Simulation summary

Ir₄Rh₄Zn₄AlIn₃ (space group P4̄3m, No. 215) by PBEsol+DMFT => computed band gap 0.00 eV
Co₂NiTe₆ (space group P3̄1m, No. 162) by HSE06 => computed band gap 0.00 eV
Hf₃SnS₈ (space group P2/m, No. 10), 2D form, 1 layer by rVV10 => computed band gap 0.87 eV
Fe₂NiGa(110) surface (space group F4̄3m, No. 216), 4.0 Å film by HSE06 => computed band gap 0.00 eV
LiRuO₃(001) surface (space group P2₁/m, No. 11), 21.3 Å film by HSE06 => computed band gap 0.00 eV
InSbSnS (space group R3m, No. 160) by LDA => computed band gap 0.00 eV
Ir, (0001) slab, about 13 Å thick, with Pt for the outermost Ir by HSE06 => computed band gap 0.00 eV
VTeSe₄ (space group P1̄, No. 2) by PBEsol+DMFT => computed band gap 0.00 eV
Zr₄GaC (space group P4/mcc, No. 124) by PBEsol => computed band gap 0.00 eV
La₂AsN (space group P4/mmm, No. 123) by HSE06 => computed band gap 0.00 eV
Sc₂Co₂GeSi (space group P4mm, No. 99) by HSE06 => computed band gap 0.00 eV
Ti2RuRh (space group Fm-3m) by HSE06 => computed band gap 0.00 eV